* Ta3B4 (space group Immm), (101) top surface, current in that plane and perpendicular to [010], single crystal with fully diffuse surfaces: r2SCAN + a Boltzmann size-effect model (remark: not checked against measurements; its bulk resistivity comes from a calculation that missed its lab check) resistivity of a 5 nm wide square wire at 295 K 36.1 μΩ·cm, resistivity of a 10 nm wide square wire at 295 K 23.4 μΩ·cm, resistivity of a 20 nm wide square wire at 295 K 17.0 μΩ·cm
* MoPt2-type Pt₂W, monocrystalline, zero surface specularity, mean over crystallographic orientations: r2SCAN+SOC + a Boltzmann size-effect model (remark: not checked against measurements; its bulk resistivity comes from a calculation that missed its lab check) resistivity of a 5 nm wide square wire at 295 K 59.8 μΩ·cm, resistivity of a 10 nm wide square wire at 295 K 44.1 μΩ·cm, resistivity of a 20 nm wide square wire at 295 K 36.3 μΩ·cm, resistivity of a 50 nm wide square wire at 295 K 31.8 μΩ·cm
* GaPtSc (space group Pnma), (100)-oriented single crystal, current in the (100) plane at 90° to [010], completely diffuse boundary scattering at the surfaces: r2SCAN + a Boltzmann size-effect model (remark: not checked against measurements; its bulk resistivity comes from a calculation that missed its lab check) resistivity of a 5 nm wide square wire at 295 K 81.8 μΩ·cm, resistivity of a 10 nm wide square wire at 295 K 61.4 μΩ·cm, resistivity of a 20 nm wide square wire at 295 K 51.1 μΩ·cm
* delafossite platinum cobalt oxide, (10-10)-oriented single crystal, current in the (10-10) plane at 90° to [-12-10], completely diffuse boundary scattering at the surfaces: r2SCAN + a Boltzmann size-effect model (remark: not checked against measurements; its bulk resistivity comes from a calculation that missed its lab check) resistivity of a 5 nm wide square wire at 295 K 147000 μΩ·cm, resistivity of a 10 nm wide square wire at 295 K 75200 μΩ·cm, resistivity of a 20 nm wide square wire at 295 K 39600 μΩ·cm
* InNi₂Lu₂ (space group Cmmm), (101) surface on top, current in-plane and orthogonal to [10-1], single-crystal, purely diffuse surfaces, a the shorter of the a and b axes: r2SCAN + a Boltzmann size-effect model (remark: not checked against measurements; its bulk resistivity comes from a calculation that missed its lab check) resistivity of a 5 nm wide square wire at 295 K 76.5 μΩ·cm, resistivity of a 10 nm wide square wire at 295 K 56.6 μΩ·cm, resistivity of a 20 nm wide square wire at 295 K 45.7 μΩ·cm